{"compound": "gaseous NiClI", "method": "ωB97M-V//ωB97X-D3(BJ)", "multiplicity of the most stable spin state": 3}
{"compound": "gaseous RhO(CH2CHCH2)(CO)2", "method": "ωB97M-V//ωB97X-D3(BJ)", "remark": "a species has a lower, rearranged form", "multiplicity of the most stable spin state": 1}